First-principles data

Compound	Case	Method	Remark	Shortest bond length O-Al [Å]	Longest bond length O-Al [Å]
clean amorphous Al₂O₃	surface O atom (bonded to 3 Al; 0.7 Å below the surface's top heavy atom)	r2SCAN+rVV10	one small patch, and a learned potential made the glass	1.70	1.96